Calculated properties

Q: What does r2SCAN+rVV10 give for 12.5 cat.% La + 6.25 cat.% Ge co-doped tetragonal ZrO2 (P42/nmc) with compensating O vacancies on 3.12% of O sites (fully relaxed, single Zr26La4Ge2O62 SQS) (remark: not checked against measurements; the tetragonal cell is distorted, and is tetragonal only on average)?
A: The short lattice constant of the pseudocubic cell is 5.144 angstrom, the median of the three pseudocubic lattice parameters is 5.191 angstrom and the max(a_pc, b_pc, c_pc) is 5.195 angstrom.

Q: What does PBEsol ΔSCF on HSE06 geometries give for a Si atom (bonded to 1 O at 1.66 Å and 3 Si at 2.29 to 2.61 Å; 1.4 Å from the defect's centre; 0.9 Å into the Si from the interface) at an O vacancy (charge 0; 0.4 Å into the Si from the interface) in a stack of model structure 3 for the SiO2-on-Si(001) system (remark: atoms' shifts narrowly missed their lab check; one small model of the interface; the frozen core made Si's shifts 12% too large in test molecules)?
A: The XPS binding-energy shift of Si 2p from the same atom's defect-free value is -0.52 eV, the Si 2p binding-energy shift excluding final-state screening, vs. the same atom with no defect is -0.03 eV and the final-state (screening) contribution to the Si 2p binding energy shift relative to the same atom in the defect-free structure is -0.49 eV.

Task: estimate the B2GP-PLYP-D3(BJ)//ωB97X-D3(BJ) result for Cl⁻ formation from gaseous CH2ClCH2Cl by electron-induced ion-pair dissociation, leaving a rearranged CH2ClCH2⁺ fragment (parent molecule: 1,2-dichloroethane) (remark: not checked against measurements).
Answer: thermochemical onset at 0 K 7.57 eV

Q: What does transition-state theory on ωB97M(2)//PBE0-D3(BJ) give for the gas-phase reaction SnMe(NMe2)3 + H2O → Sn(NMe2)3(OH) + CH4 (remark: not checked against measurements; the barrier from the reactants' complex may be much higher)?
A: The log10(k′/s⁻¹), with k′ the pseudo-first-order rate constant at 100 Pa co-reactant and 200 °C is -13.2, the log10(k′/s⁻¹), with k′ the pseudo-first-order rate constant at 100 Pa co-reactant and 300 °C is -10.5 and the log10(k′/s⁻¹), with k′ the pseudo-first-order rate constant at 100 Pa co-reactant and 400 °C is -8.5.

Task: estimate the GGA-PBEsol result for the H interstitial in cubic GaP (at the global minimum of its migration energy profile) (remark: not checked against measurements).
Answer: charge-state -1 relaxation volume, Fermi level pinned to the valence band edge 1.2 Å^3 and relaxation volume (charge state -1, electron reservoir at the CBM) 4.6 Å^3

Q: What does rev-vdW-DF2 give for Al/Ru-terminated RuAl(110) with one Al atom 2.1 Å below the surface replaced by Pt (remark: this method missed its lab check on pure metals)?
A: The formation energy of substitutional Pt on the Al site (referenced to the elemental solids) is 1.63 eV and the impurity segregation energy, E(this site) − E(same site type 4.2 Å deep) is -0.07 eV.

Task: estimate the CCSD(T)//PBE0-D3(BJ) result for the gas-phase reaction ZrI4 + HF → ZrFI3 + HI (remark: not checked against measurements; the barrier from the reactants' complex may be much higher).
Answer: one-step barrier height in enthalpy at 298 K with respect to the free reactants 17.7 kJ mol⁻¹

Q: What does r2SCAN+rVV10//rev-vdW-DF2 give for Ga2Br6(cr) (molecular solid, P21/c, 2 f.u. per primitive cell) (remark: the same calculation in rev-vdW-DF2 missed its lab check on differences between like compounds; melting and decomposition are ignored; a very soft mode may overstate the entropy and pressure)?
A: The base-10 logarithm of the vapor pressure in Pa at 25 °C is -0.6, the base-10 logarithm of the vapor pressure in Pa at 50 °C is 0.6, the base-10 logarithm of the vapor pressure in Pa at 100 °C is 2.6, the base-10 logarithm of the vapor pressure in Pa at 150 °C is 4.2 and the T_subl at p_sat = 1 Torr is 359 K.

Task: estimate the HSE06//r2SCAN+rVV10 result for the reaction Cl(surface) + 1/2 F2(g) → F(surface) + 1/2 Cl2(g) on Si0.5Ge0.5(100)-(2×1), one Cl per dimer atom, with 6.5 Cl per nm² then replaced by F (A = 1.23 nm² per surface cell) (remark: r2SCAN+rVV10 missed its lab check on metals; a rebuilt layer, which a real surface needn't reach; one random arrangement of the alloy).
Answer: mean energy change of the reaction on going from zero to this coverage -2.03 eV

Task: estimate the HSE06 on r2SCAN geometries result for an O atom (bonded to 1 Ga and 2 Zn; 3.11 Å from the defect) at an O vacancy holding one H (charge +1; as H on metal; the missing O was bonded to 1 In, 2 Ga and 1 Zn; nearest metals Ga at 2.0 Å, Ga at 2.0 Å, Zn at 2.1 Å, In at 2.4 Å and Zn at 3.7 Å) in reduced-density amorphous InGaZnO4 (ρ = 5.24 g cm⁻³) (remark: such values missed their lab check; a learned potential made the glass; the structure isn't a minimum in HSE06).
Answer: ¹⁷O quadrupole coupling C_Q (eQV_zz/h) 4.42 MHz

Q: What does B2GP-PLYP-D3(BJ)//ωB97X-D3(BJ) give for the gas-phase ion-pair formation e⁻ + AlMe3(NH3) → AlMe3⁻ + NH3⁺ + e⁻ (remark: not checked against measurements)?
A: The thermochemical onset at 0 K is 11.14 eV.

Q: What does r²SCAN give for a regular Si-O bond near the interface of SiO2 on the polar faces of GaN (1.3 Å into the amorphous SiO2 from interface 1, the Ga face, (0001), of GaN against SiO2, total charge 0, reaction: among the atoms of Si-O + H2, a step that breaks Ga-O and H-H and forms Ga-H and O-H) (remark: one path at one site in one model; not checked against measurements)?
A: The energy difference between final and initial states, E_f − E_i is 0.21 eV.